DFT results

Formula; Case; Theory; Remark; Energy relative to the wurtzite phase [meV per formula unit]
zinc blende GaN with Cr on 8.33% of the cation sites; stress-free, one quasi-random Ga44Cr4N48 cell; r2SCAN+rVV10; not checked against measurements; 2.2
layered hexagonal (held flat) AlN with Li on 4.17% of the cation sites and P on 4.17% of the cation sites; stress-free, one quasi-random Al44Li2P2N48 cell; r2SCAN+rVV10; not checked against measurements; 220.9
Ga+Y co-substituted AlN in the zinc blende structure (cation site fractions: Ga 8.33%, Y 8.33%); stress-free, one quasi-random Al40Ga4Y4N48 cell; PBEsol; not checked against measurements; 48.6
Be+Ti co-substituted GaN in the zinc blende structure (cation site fractions: Be 16.7%, Ti 16.7%); stress-free, one quasi-random Ga32Be8Ti8N48 cell; LDA; not checked against measurements; 2.7
ZnS in the flat-layer P6_3/mmc-type hexagonal structure (planarity imposed), 4.17% of cation sites occupied by Cd; stress-free, one quasi-random Zn46Cd2S48 cell; HSE06 on r2SCAN+rVV10 geometries; not checked against measurements; 329.6
Al-doped zinc-blende ZnO (12.5% of cation sites) with 6.25% compensating cation vacancies; stress-free, one quasi-random Zn39Al6O48 cell; r²SCAN; not checked against measurements; 23.6
Be+Si co-substituted AlN in the zinc blende structure (cation site fractions: Be 25%, Si 25%); stress-free, one quasi-random Al24Be12Si12N48 cell; HSE06 on r2SCAN+rVV10 geometries; not checked against measurements; 16.7
zinc blende GaN with Be on 25% of the cation sites and Zr on 25% of the cation sites; stress-free, one quasi-random Ga24Be12Zr12N48 cell; r2SCAN+rVV10; not checked against measurements; 85.2
zinc blende Al0.75Sc0.25N with Ca on 8.33% of the cation sites and Hf on 8.33% of the cation sites; stress-free, one quasi-random Al28Sc12Hf4Ca4N48 cell; LDA; not checked against measurements; 123.1
zinc blende AlN with Li on 12.5% of the cation sites and Si on 25% of the cation sites; stress-free, one quasi-random Al30Si12Li6N48 cell; HSE06 on r2SCAN+rVV10 geometries; not checked against measurements; 84.6
(Zn, Ge) co-doped layered hexagonal AlN with 8.33% Zn and 8.33% Ge on the cation sites, layers held flat; stress-free, one quasi-random Al40Zn4Ge4N48 cell; r²SCAN; not checked against measurements; 279.2
rock salt GaN with Li on 4.17% of the cation sites and Ta on 4.17% of the cation sites; stress-free, one quasi-random Ga44Li2Ta2N48 cell; PBEsol; the same calculation in r2SCAN+rVV10 missed its lab check; 704.7